Simulation summary

1. ordered Ga2Se1.5S0.5Te (No. 8): WC (remark: doubtful: it includes the strain energy of another functional's geometry) Ga2Se2Te–Ga2S2Te mixing energy (I41md endmembers as reference) 0.008 meV per atom
2. ordered Ga2Se0.5S1.5Te (No. 8): hybrid DFT (HSE06) (remark: doubtful: it includes the strain energy of another functional's geometry) Ga2Se2Te–Ga2S2Te mixing energy (I41md endmembers as reference) 0.787 meV per atom